an α-In2Se3-type monolayer of In2Se3 (relaxed from a polar start, fourfold metal below and sixfold above) was studied in r²SCAN+rVV10 (remark: not checked against measurements; another form is lower than the polar one), where its thickness between its outer atomic planes equals 6.75 Å, its height of the middle anion above the metals' mean equals 0.412 Å, its out-of-plane 2D polarization (positive upward) equals -12.06 pC/m and its electrostatic potential step (vacuum above minus below) equals -1.363 V. Within r²SCAN+rVV10, an NbOI2-type monolayer of NbOBr2 (relaxed from a polar start) (remark: not checked against measurements) is found to have a thickness between its outer atomic planes of 4.21 Å, an in-plane 2D polarization of 130 pC/m and an effective charge of a metal atom over its polar displacement of 9.8 e.